Formula	Space group	System	Functional	Remark	Result
amorphous InGaZnO_x (In/Ga/Zn molar ratio 1/4/1)	-	O atom (bonded to 2 Ga and 1 Zn; 3.43 Å from the defect) at interstitial H (charge -1; as H on metal; nearest metals Zn at 1.7 Å, In at 1.8 Å, Ga at 2.8 Å, Ga at 2.9 Å and Ga at 3.4 Å)	r²SCAN	such values missed their lab check; a learned potential made the glass; usually not the lowest form at this charge	quadrupole coupling C_Q of ¹⁷O 5.26 MHz; field-gradient asymmetry η 0.34
Sb-doped InGaZnO4 (R3m, 4% of Zn sites, 4.9×10²⁰ cm⁻³)	-	host crystal with unmixed Ga and Zn layers at its undoped r2SCAN lattice constants, regularly spaced neutral dopants on sites with mirror symmetry only, without spin-orbit effects	r²SCAN	not checked against measurements	shift of the valence band edge on doping (aligned at the host's cores) -0.031 eV; spectral weight kept by the valence band edge 89 %; share of the valence band edge on Sb 0.0 %; shift of the conduction band edge on doping (aligned at the host's cores) 0.267 eV; spectral weight kept by the conduction band edge 67 %; share of the conduction band edge on Sb 9.9 %
cyclo-CH2CH2CH2CHCH adsorbed on the Hf/N-terminated HfN(100) surface	-	-	RPBE//rev-vdW-DF2	the same calculation in rev-vdW-DF2 missed its lab check	adsorption energy (negative if bound) -0.15 eV; formation energy (against CH4(g) and H2(g)) 5.22 eV
wet-chemical scission of the zirconium silicate model compound SiF3–OZr(OH)3 at its Si–O linkage by F⁻ in aqueous medium	-	3 additional explicit H₂O, etchant at 1 mol L⁻¹, associative reaction path	ωB97M-V/C-PCM//B3LYP-D4	this method missed its lab check; includes the metal's uptake of water; the metal may hold too few waters; forms with a further bridge, which can be much lower, were left out	Gibbs energy of the reactant complex relative to the separated reactants (25 °C) -62.3 kJ/mol; Gibbs energy of the first transition state relative to the separated reactants (Si-F forms, 25 °C) -60.8 kJ/mol; Gibbs energy of the first intermediate relative to the separated reactants (adduct, 25 °C) -81.5 kJ/mol; Gibbs energy of the second transition state relative to the separated reactants (2 H transfers, 25 °C) -41.7 kJ/mol; Gibbs energy of the second intermediate relative to the separated reactants (adduct, 25 °C) -61.6 kJ/mol; Gibbs energy of the third transition state relative to the separated reactants (Si-O forms and H transfer, 25 °C) -39.5 kJ/mol
β-gallium sesquioxide	-	Gd-for-Ga substitution, octahedral Ga site, neutral charge state, defect concentration 1 × 10²⁰ cm⁻³	r2SCAN + T-matrix and Boltzmann transport	this method missed its lab check; the longest shear waves are probably too slow	mean phonon-defect scattering rate from the mass change alone (1 THz) 0.14 ns⁻¹
a 3-atom Ir cluster on fluorinated α-Al2O3(0001), with 15.3 bridging F per nm²	-	lowest heaped or upright form	r2SCAN+rVV10	-	shortest Ir-Ir distance within the cluster 2.33 Å; shortest distance to a surface F atom 2.55 Å; net Bader charge on the cluster 0.02 e; net Hirshfeld spin moment on the cluster 2.9 μB; adhesion energy against the free cluster frozen in this shape (positive if bound) 0.59 eV
cyclo[CH2CH2CH2CH2CH2CH2CH2CH2](ads) on Pt(111)	-	-	r2SCAN+rVV10//rev-vdW-DF2	the same calculation in rev-vdW-DF2 missed its lab check on binding energies	harmonic free energy of adsorption at 10 Pa (200 °C) 0.11 eV; harmonic free energy of adsorption at 10 Pa (300 °C) 0.37 eV; harmonic free energy of adsorption at 10 Pa (400 °C) 0.62 eV
ScF3(100), fivefold site	-	ligand transfer F* + AlCl(CH3)2 → Cl* + AlF(CH3)2, which hands Cl to a top Sc atom (originally bonded to 5 F; already with 1 Cl in place of as many F), lateral cell area of 1.62 nm²	rev-vdW-DF2//r2SCAN+rVV10	not checked against measurements; other bonds change too	reaction energy (from the separated reactants to the separated products) 0.19 eV; reaction energy (from the separated reactants to the adsorbed products, before desorption) -1.12 eV; desorption energy of the gaseous product 1.31 eV
H-terminated Ge(001)-(2×1) except at the reaction site	-	reaction SiH3Cl(g) → SiH3* + Cl* (dissociative adsorption; SiH3 goes to the Ge atom and Cl to the Sn atom) at the two atoms of one dimer (bare Ge and bare Sn), 2.56 nm² slab cell	r2SCAN+rVV10	-	zero-point correction to the activation barrier (from the adsorbed state) -0.03 eV; zero-point correction to the transition-state energy (relative to the separated reactants) 0.00 eV; zero-point correction to the adsorption energy before reaction 0.03 eV; zero-point correction to the reaction energy (from the separated reactants to the product) 0.00 eV
polar orthorhombic (Pca21) HfO2 with Sr on 6.25% of the cation sites and compensating vacancies on 3.12% of the O sites	-	(111) film at 0% biaxial strain, one quasi-random Hf30Sr2O62 cell, uniform polarization reversal with the polar and spacer layers swapping roles	r²SCAN	the same calculation in r2SCAN+rVV10 missed its lab check; real films switch at far lower fields	intrinsic coercive field from the path's steepest slope (forward) 8.3 MV/cm; intrinsic coercive field from the path's steepest slope (backward) 3.9 MV/cm
substitutional phosphorus on the sulfur sublattice of a suspended 2H-MoS2 monolayer at 2% compressive biaxial strain	-	-	r2SCAN+rVV10	a lower bound, as the guest's own compounds aren't counted; not checked against measurements	formation energy when neutral (Mo-rich, with P from black P) 0.84 eV; formation energy when neutral (S-rich, with P from black P) 2.20 eV
monoclinic hafnium(IV) oxide	P21/c	F-for-O substitution complexed with an In-for-Hf substitution, at the O site with 3 Hf neighbors (average distance 2.08 Å), spin moment 1 μB in the -1 charge state and 0 μB in the -2 charge state	HISS	one charge is never the lowest (negative U); it has rearranged away from the named sites; such values missed their lab check	vertical photoionization energy (electron release from charge -2) 3.65 eV
MgZnO2	Pmc21	Ba on Mg's site, an ordered alloy	DD-RSH-CAM	the host's gap may be too wide	transition level above valence band (+2/+1) 0.31 eV; transition level below conduction band (+2/+1) 5.42 eV; transition level above valence band (+1/0) 1.73 eV; transition level below conduction band (+1/0) 4.01 eV
O-site N near the a-Al2O3/a-InGaZn4O7 interface	-	site in the amorphous Al2O3 film, 0.8 Å off interface 1, bonds to 2 aluminum and 1 zinc	HSE	one site in one model	net spin moment (charge state -1) 0.00 μB; length of the N atom's shortest bond, to Al (charge state -1) 1.781 Å; intrinsic atomic orbital (IAO) charge of the N atom (charge state -1) -1.29 e
hydrogen-free silicon oxycarbide glass with 9 atomic percent carbon (simulated as Si42C10O64)	-	reaction Si-O + CH3OH → Si-OCH3 + H-O of one molecule with one Si-O bond, representative scissile bond of 1.67 Å, attacked Si center bearing 3 O and 1 C, departing O 2-fold coordinated by Si with a bond angle of 131°	r2SCAN+rVV10	the glass is a bond-switching model; other bonds change too	zero-point correction to the energy of the molecule beside the bond before it reacts (relative to the free gas and the empty glass) 0.07 eV
amorphous oxide of In and Ga in the atomic ratio 1:2	-	O atom (bonded to 2 In and 2 Ga; to 2 In and 1 Ga without the defect; 3.41 Å from the defect) at interstitial H (charge -1; as a hydroxyl; nearest metals In at 2.5 Å, In at 2.5 Å, In at 2.5 Å, Ga at 2.9 Å and Ga at 3.1 Å)	r²SCAN	not checked against measurements; a learned potential made the glass; metals trap two of the electrons, and in HSE06 such forms are almost never as stable as charge +1; includes a lasting rearrangement of the glass; without the cell's charged background, about 0.2 eV higher per unit of positive charge; with the core hole its sign may differ	initial-state O 1s binding-energy shift (relative to its element's mean in the defect-free film) -0.12 eV; initial-state O 1s binding-energy shift (relative to the same atom without the defect) 0.61 eV
amorphous InGaZnO_x (In/Ga/Zn molar ratio 4/2/3)	-	In atom (bonded to 5 O; to 6 O without the defect; 2.16 Å from the defect) at an O vacancy with one H 3.5 Å away (charge -1; as H on metal; the missing O was bonded to 3 In and 1 Zn; the metals nearest to the vacant site are In at 1.9 Å, In at 2.2 Å, In at 2.2 Å, In at 2.4 Å and Zn at 2.9 Å)	r²SCAN	such values missed their lab check, which had only other elements; a learned potential made the glass; it may ionize in a larger cell; metals trap two of the electrons, and in HSE06 such forms are almost never as stable as charge +1	quadrupole coupling C_Q of ¹¹⁵In -344 MHz; field-gradient asymmetry η 0.52
elemental silicon	-	substitutional Al dopant complexed with a substitutional In dopant, total magnetic moment 0 μB for q = 0 and 1 μB for q = -1	HSE	such energies were too low in their lab check	vertical emission energy if radiative (electron capture at charge 0) 0.25 eV; vertical photoionization energy (electron release from charge -1) 0.70 eV; vertical emission energy if radiative (hole capture at charge -1) 0.44 eV; vertical photoionization energy (hole release from charge 0) 0.89 eV
three-coordinate Al bonded to three Si atoms in place of a dangling-bond C near the boundary between SiO2 and the ±(0001) faces of 4H-SiC	-	in the 4H-SiC, 0.9 Å away from interface 2 with SiO2, C face (000-1)	HSE	one site in one model; includes a wider rearrangement of the stack; its depth differs with its charge; a hybrid's energy for a metal is a doubtful reference; not checked against measurements	passivation reaction energy (negative if exothermic) exchanging atoms with fcc Al and graphite (Fermi level at mid-gap of 4H-SiC) 3.00 eV
tetragonal germanium(IV) oxide	-	Ga-for-Ge substitution complexed with a Sb-for-Ge substitution, most stable configuration of each charge state	HSE	not checked against measurements	change in formation energy at a hydrostatic volume change of -1.5% (charge 0) 210 meV; change in formation energy at a hydrostatic volume change of +1.5% (charge 0) -200 meV; change in formation energy at -2% biaxial strain in the (001) plane (charge 0) 323 meV; change in formation energy at +2% biaxial strain in the (001) plane (charge 0) -248 meV; change in formation energy at -1% strain under uniaxial stress along [100] (charge 0) 38 meV; change in formation energy at +1% strain under uniaxial stress along [100] (charge 0) -40 meV
the reaction SiBrCl* → SiBr* + Cl* on Si-terminated ZrSi2(021) (axes c < a < b)	-	-	r2SCAN+rVV10//rev-vdW-DF2	the same calculation in rev-vdW-DF2 missed its lab check; the saddle is mainly another motion than the bond's breaking	activation barrier from the adsorbed reactant 0.34 eV
gadolinium-doped HfO2 in the polar Pca2_1 phase, Gd on 6.25% of cation sites with compensating V_O on 1.56% of O sites	-	-1% biaxially strained (111) film, disorder represented by a single Hf30Gd2O63 SQS, concerted polarization flip via Pbcm as the oxygens pass between cations from one side of their plane to the other	HSE06 on r2SCAN+rVV10 geometries	4f levels left out	calculated band gap (at the transition state) 4.86 eV
amorphous oxide of Ga and Zn in the atomic ratio 5:1	-	O atom (bonded to 2 Ga and 1 Zn; 3.57 Å from the defect) at an O vacancy holding two H (charge +2; as one H on metal and a hydroxyl; the missing O was bonded to 3 Ga; nearest metals Ga at 1.9 Å, Ga at 2.0 Å, Ga at 2.1 Å, Zn at 3.0 Å and Ga at 3.1 Å)	HSE06 on r2SCAN geometries	such values missed their lab check; a learned potential made the glass	quadrupole coupling C_Q of ¹⁷O 5.97 MHz
free-standing (101)-oriented anatase TiO2 film (I41/amd, 6 cation layers thick)	-	2×1, no adsorbates, 2 N_O + 1 V_O / 39 Å², dopants in cation layer 2 counted from the surface	r2SCAN+rVV10	this method missed its lab check	segregation energy from the film's middle (negative if favorable) 0.004 eV per N
glassy La2Si2O7	-	one H2O molecule, at one cell's bottleneck, in a ring of 3 La, 1 Si and 4 O atoms, centred 1.66 Å from the nearest atom of the undisturbed glass, closest contact H to O 1.40 Å	rev-vdW-DF2 on r2SCAN+rVV10 geometries	not checked against measurements; a learned potential made the glass; bonds of the glass change; for the intact gas, which may also react with the glass	barrier to permeation (highest point of the easiest path through the glass, relative to the free gas) 0.89 eV
amorphous InGaZnO_x (In/Ga/Zn molar ratio 1/3/6)	-	Zn atom (neighbours O at 1.96, 2.01, 2.16 and 2.20 Å; H at 1.73 Å; nearest metal Ga at 3.09 Å; 1.73 Å from the defect) at an O vacancy with one H 2.3 Å away (charge 0; as H on metal; the missing O was bonded to 1 Ga and 2 Zn; the metals nearest to the vacant site are Ga at 1.7 Å, Zn at 1.8 Å, Zn at 2.2 Å, Zn at 2.6 Å and Ga at 3.2 Å)	LAK on r2SCAN geometries	a learned potential made the glass; this form is never the stable one in HSE06	net s spin on the atom (in its PAW sphere) 0.009 electrons; net p spin on the atom (in its PAW sphere) 0.018 electrons; net d spin on the atom (in its PAW sphere) 0.011 electrons
titanium(III) nitride	Fm-3m	brittle cleavage along a (100) sheet of Hf solutes occupying Ti lattice sites, Hf at 2.79 atoms per nm² = 1 per 4 primitive cells of the plane, no net charge, fracture between atomic planes spaced 2.12 Å, Ti+N-terminated on both sides	r²SCAN	not checked against measurements	change in the rigid work of separation per Hf atom (from the pure crystal's) -0.42 eV; peak traction (in rigid separation) 30.2 GPa; relative change in the peak traction (from the pure crystal's) -5.7 %
SiO2 on (001) silicon under 1.5% in-plane biaxial compression	-	O atom (bonded to 2 Si at 1.65 to 1.68 Å with an angle of 137°; 2.9 Å from the defect's centre; 0.5 Å into the Si from the interface) at a Si vacancy (charge 0; 2.1 Å into the Si from the interface) in a stack	HSE06 ΔSCF	atoms' shifts narrowly missed their lab check; one small model of the interface; includes this model's interface dipole	core-level O 1s binding-energy shift (relative to the mean line inside the amorphous SiO2 without the defect) -1.69 eV
initially clean NbN(100) with 10.3 nm⁻² N exchanged for O	-	removal of one surface atom as NO(g), lateral cell area of 0.78 nm²	rev-vdW-DF2//r2SCAN+rVV10	not checked against measurements; a rebuilt layer, which a real surface needn't reach; an upper bound; r2SCAN+rVV10's magnetism here may be an artefact	removal energy (at the easiest site found, with any ligands taken from the surface) 9.43 eV
P21/c ZrO2 with 3.12% of the cations replaced by La and 3.12% by V	-	cell and ions relaxed to zero stress, single Zr30LaVO64 SQS cell	DFT-LDA	not checked against measurements	mean optical permittivity 5.48
oxygen vacancy in amorphous indium–tungsten oxide (In:W atomic ratio 14:1)	-	averaged over sites	DD-PBE0 + transition-state theory with r2SCAN prefactors	a learned potential made the glass; not checked against measurements; leaves out hops that are too fast for the theory, which lowers the mean	log10 of the lowest-barrier hop's rate per second (charge +2, the vacancy moves, at 100 °C) 4.5; log10 of the lowest-barrier hop's rate per second (charge +2, the vacancy moves, at 250 °C) 6.9; log10 of the lowest-barrier hop's rate per second (charge +2, the vacancy moves, at 400 °C) 8.2
amorphous oxide of Ga and Zn in the atomic ratio 1:5	-	O atom (neighbours Zn at 1.90 Å (which has 4 O), Zn at 1.91 Å (3 O), Zn at 1.94 Å (4 O), Zn at 2.07 Å (4 O); 3.23 Å from the defect) at an O vacancy holding two H (charge 0; as two H on metals; the missing O was bonded to 1 Ga and 3 Zn; nearest metals Ga at 1.8 Å, Zn at 2.0 Å, Zn at 2.7 Å, Zn at 2.8 Å and Zn at 3.1 Å)	r2SCAN ΔSCF	not checked against measurements; a learned potential made the glass	core-level O 1s binding-energy shift (relative to its element's mean in the defect-free film) 0.02 eV